First-principles data

At the DFT-HSE06 level, a freestanding sheet of Br₃Cl₂Cr₂I shows a magnetic moment per atom of 0.75 μB/atom. According to PET-OMAD-S (machine-learned potential), neutral antisite phosphorus on the nitrogen sublattice (PN) (site 1 of 5) in trigonal Al₆N₅P (P3m1, trigonal) (36-atom cell, chemical potentials of the pure elements) has an energy of formation of 2.94 eV. At the SCAN level, the (110) facet of tetragonal GeSiW (I4mm, tetragonal) (film 11.6 angstroms in thickness) (remark: doubtful: it includes the strain energy of another functional's geometry) shows an E_surf of 2.30 J/m^2. According to r2SCAN+rVV10, orthorhombic AlB₂N₃ (Amm2, orthorhombic) (remark: doubtful: the cell and its end members may not have kept one structure) has an enthalpy of mixing ΔH_mix from the P6̄m2 end members BN and AlN of 136.8 meV/atom.